{"formula": "Rh(111) (clean)", "case": "band of the antisymmetric B-F stretch of F bonded to B (one mode per cell) at the reacting site before the step F* + BF2* → BF3 (earlier: BF3 dissociates at its bond to F), lateral cell size 1.0 nm²", "xc": "GGA-PBEsol", "avg. bond length (stretching bonds) [Å]": 1.351}
{"formula": "elementary step AlH2(ads) + CuCl(ads) → AlH2Cl(ads) + Cu(ads) on η2-CuAl(001) (Al/Cu termination, axes b < c < a)", "xc": "RPBE//rev-vdW-DF2", "remark": "this method puts whole depositions too far uphill", "ΔE of reaction with adsorbates at infinite separation [eV]": 0.03}
{"formula": "gas-phase protolysis Ti(N(CH3)2)4 + (CH3)2NNH2 → Ti(CH3N(CH3)NH)(N(CH3)2)3 + HN(CH3)2", "xc": "r²SCAN-D4//ωB97X-D3(BJ)", "remark": "the same calculation in ωB97M-V missed its lab check on transition metals' reaction enthalpies", "H(products) − H(reactants) at 298 K [kJ mol⁻¹]": -20.9}
{"formula": "reaction Ru(chd)(cymene)* → Ru(chd)(cyclo[C(C(CH3)2)CHCHC(CH3)CHCH])* + H* on ruthenium(0001) covered beforehand with 5.7 CO per nm²", "case": "1.59 nm² cell, chd: 1,3-cyclohexadiene, cymene: p-cymene", "xc": "rev-vdW-DF2", "C-H bond length in the transition state (breaking bond) [Å]": 1.53, "magnitude of the TS imaginary frequency with the slab atoms held fixed [cm-1]": 859, "net atomic Bader charges summed over the adsorbate in the transition state [e]": 0.12, "ZPE(TS) − ZPE(reactant state) [eV]": -0.14}
{"formula": "Nb-doped Σ11 (113)[1-10] symmetric tilt grain boundary in fcc Cu", "case": "one segregated atom for every 0.85 nm² of boundary", "xc": "r²SCAN", "remark": "only its sign was checked against measurements", "Rice-Wang strengthening energy per solute atom (positive = strengthening, negative = embrittling), solute in its most stable site on either fracture surface [eV]": 0.01, "W_sep(segregated) − W_sep(clean), solute at the lowest-energy site on either fracture surface [J/m²]": 0.00}
{"formula": "α-cristobalite SiO2(101) with a single-silanol density of 4.9 nm⁻²", "case": "band of the O-H stretch of OH bonded to Si (one mode per cell) at the reacting site after the step O-HfCl3* + glycol → O-HfCl2(OCH2CH2OH)* + HCl (earlier: HfCl4 binds at O-H and loses Cl as HCl), lateral cell size 1.6 nm²", "xc": "r²SCAN+rVV10", "remark": "such values missed their lab check in r2SCAN+rVV10; the product may have lower forms", "harmonic frequency ω [cm-1]": 3809, "anharmonicity-corrected wavenumber (Morse model) [cm-1]": 3623, "harmonic frequency with H replaced by D [cm-1]": 2773}
{"formula": "B-Ta2O5", "sg": "C2/c", "case": "Co_i, chemical potentials referenced to the elemental phases", "xc": "rev-vdW-DF2 with HSE06 band edges", "remark": "a lower state may be missing; not checked against measurements", "midgap formation energy [eV]": -0.21, "ground-state defect charge for E_F − E_V = E_g/2 [e]": 3}
{"formula": "α-AlF3(01-12) with one added AlF3 unit", "case": "ligand transfer F* + SiI(CH3)3 → I* + SiF(CH3)3, which hands I to the added Al atom (originally bonded to 5 F), 1.92 nm² cell", "xc": "r²SCAN+rVV10", "remark": "not checked against measurements; the product has a lower form", "energy of the separated products relative to the separated reactants [eV]": 0.88, "desorption energy of the volatile product [eV]": 1.56}
{"formula": "F transfer to the surface (TaF5* → TaF4* + F*) on the Al-terminated Al3Ta(110) slab with a preadsorbed I layer of 2.9 atoms nm⁻²", "case": "simulation cell of 1.4 nm² in the surface plane", "xc": "harmonic transition-state theory on RPBE//rev-vdW-DF2", "remark": "an adsorbed state may be short-lived", "log10 of the rate constant of the forward reaction in s⁻¹ at 200 °C": 12.3, "log10 of the rate constant of the forward reaction in s⁻¹ at 300 °C": 12.4, "log10 of the rate constant of the forward reaction in s⁻¹ at 400 °C": 12.4}
{"formula": "amorphous In-Ga-Zn-O (In:Ga:Zn = 5:1:3)", "case": "O atom (bonded to 1 Ga and 2 Zn; 2.87 Å from the defect) at interstitial H (charge -1; as a hydroxyl; nearest metals Zn at 2.5 Å, Zn at 2.8 Å, In at 2.8 Å, In at 2.8 Å and Zn at 2.8 Å)", "xc": "LAK on r²SCAN geometries", "remark": "such values missed their lab check; a learned potential made the glass; it may ionize in a larger cell; metals trap two of the electrons, and in HSE06 such forms are almost never as stable as charge +1; includes a lasting rearrangement of the glass", "C_Q(¹⁷O) [MHz]": 4.57}
{"formula": "MgO", "sg": "Fm-3m", "case": "Li on Mg's site next to N on O's site, charge +1, spin 1/2, about C1 symmetry, nucleus: O with 5 Mg at 2.02 to 2.07 Å and 1 Li at 2.22 Å, 2.74 Å from the atom with the most spin", "xc": "DD-PBE0 on HSE06 geometries", "remark": "this charge is never the stable one", "¹⁷O A_iso [MHz]": -2.58, "A_dip(¹⁷O) (A∥ = A_iso + 2A_dip) [MHz]": -3.02, "¹⁷O quadrupole coupling constant [MHz]": 1.09, "Voronoi atomic spin population ρ [electrons]": 0.015}
{"formula": "breaking of the Si-H bond of SiF3-H by OH⁻ ions accompanied by N(CH3)4⁺ in aqueous solution", "case": "reactants plus 3 explicit H2O, preformed etchant complex conc. 1 M, associative mechanism", "xc": "r²SCAN-D4/SMD//B3LYP-D4", "remark": "this method missed its lab check", "free-energy difference at 25 °C (first intermediate, an adduct, minus separated reactants) [kJ mol⁻¹]": -79.0, "G_rel of intermediate 2 (adduct, 25 °C, reference: reactants at infinite separation) [kJ mol⁻¹]": -46.8, "Gibbs energy of the third transition state relative to the separated reactants (Si-H breaks and 3 H transfers, 25 °C) [kJ/mol]": 2.1, "Gibbs free energy of the product complex relative to the separated reactants at 25 °C [kJ mol⁻¹]": -162.5}